First-principles data

- In2Ga5P6Sb (R3m): r²SCANh theoretical VBM–CBM gap 0.83 eV
- Sc2N (R-3m): DFT (PBEsol) bulk elastic modulus 103 GPa
- BaMg2S3 (P-3m1): hybrid DFT (HSE06) theoretical VBM–CBM gap 2.60 eV
- MnAl (Pm-3m), -0.8% biaxial strain in the (110) plane: DFT (PBEsol) electronic DOS in a window of about ±0.2 eV centered on the Fermi energy 1.056 states/eV per atom, mean Fermi speed 2.616 10⁵ m/s, spin polarisation in the vicinity of the Fermi level -83.63 %, max. atomic spin moment m_s 1.828 μB, mean in-plane normal stress in the tension-positive convention -2.501 GPa; vs observed: unstrained MnAl (τ, P4/mmm): ordered moment = 1.94 μB (for Mn)